Computed values

According to r2SCAN+U, Ba2MnCrO6 (space group C2/m, #12) has an O 2p electron count per atom (filled states) of 5.1 and a normalized first moment of the occupied O 2p projected density of states about the VBM of -2.71 eV. At the r2SCAN level, YSbO2S (space group P21/m, #11) shows a shear elastic modulus of 35.0 GPa, a Young's modulus of elasticity of 91.5 GPa, a Poisson ratio (ν) of 0.31, a ρ of 5.11 g/cm³, a bulk modulus under hydrostatic loading of 76.4 GPa and a universal anisotropy of 1.5. At the r2SCAN level, Mn2Pd9Sn (space group P4/mmm) shows a shear elastic modulus of 53.5 GPa, a Young's modulus of elasticity of 145 GPa, a Poisson ratio (ν) of 0.35, a ρ of 10.8 g/cm³, a bulk modulus under hydrostatic loading of 163 GPa and a universal anisotropy of 1.2. At the r2SCAN level, Cs2YHg3F12 (space group R-3m, #166) shows a DOS(E_F) of 0.19 per eV per atom. At the r2SCAN level, ZrW2Mn9 (space group R-3m, #166) shows a DOS(E_F) of 0.92 per eV per atom. According to r2SCAN, Y2Pd2Cu (space group C2/m, #12) has a principal component of the electric field gradient at the copper site of 4.16 ×10²¹ V/m², a (V_xx − V_yy)/V_zz at the Cu site of 0.79, a magnitude of C_Q(Cu) of 22.1 MHz and a highest Cu NQR frequency of 12.2 MHz. According to r2SCAN+rVV10, InGaSeS2 (space group Cmc21, #36) has a m_h* along b of 0.63 m_e, a hole effective mass along the a axis of 1.4 m_e and a hole effective mass along the c axis of 1.5 m_e. At the r2SCAN+rVV10 level, Ba3AuP (space group P21/m) shows a V/N of 43.6 Å^3/atom. At the HSE06 level, Sb2S3 (space group R-3m, #166) shows a calculated bandgap of 0.78 eV. In experiments on Sb2S3 (Pnma), the band gap is 1.62 eV. According to HSE06, SnWF6 (space group C2/c, #15) has a maximum absolute local magnetic moment on W (atomic-sphere integration) of 0.91 μB. According to r2SCAN+rVV10, Tl3CrSn2Se6 (space group C2/m) has a total magnetic moment per atom of 0.17 μB per atom. According to r2SCAN, ZrTi2ZnC (space group P4/mmm, #123) has an imaginary dielectric function ε_2 (interband only) at 0.5 eV of 24, an imaginary dielectric function ε_2 (interband only) at 0.75 eV of 14, an imaginary dielectric function ε_2 (interband only) at 1 eV of 17, an imaginary dielectric function ε_2 (interband only) at 1.25 eV of 22, an imaginary dielectric function ε_2 (interband only) at 1.5 eV of 20 and an imaginary dielectric function ε_2 (interband only) at 2 eV of 20.